DFT results

CHGNet 0.3.0 (machine-learned potential) run on TaW (Cmmm) finished: frequency of the lowest Γ-point optical mode (negative values denote imaginary frequencies) = 34.58 cm⁻¹
PBEsol run on ordered CaTe0.75Se0.25 (Pm-3m, #221) finished: heat of formation = -1.71 eV atom⁻¹
MACE-MPA-0 (machine-learned potential) run on PdNi3Ge2Si2 (Pm, #6), -1% biaxial strain in the (001) plane finished: average volume per atom = 13.4 Å³/atom
revPBE run on L21 AuAgZn2 finished: frequency of the lowest Γ-point optical mode (negative values denote imaginary frequencies) = 118.7 cm⁻¹
RPBE+D3 run on MgLiBi (P4/nmm, #129) finished: calculated E_gap = 0.00 eV; vs expt.: MgLiBi (antifluorite type, F-43m): band gap = 0.4 eV
PBE run on ZrPbS (P4/nmm), -4.5% biaxial strain in the (001) plane finished: average volume per atom = 21.2 Å³/atom
WC run on AgCuAl4 (P4/mmm) finished: N(E) within ~0.2 eV of E_F = 0.309 states/eV per atom
AM05 run on Ni2Ge (P6_3/mmc, #194), on the lattice of Pt2Ge (remark: doubtful: the k-mesh, or the interpolation on it, may be too coarse) finished: N(E) within ~0.2 eV of E_F = 0.869 states/eV per atom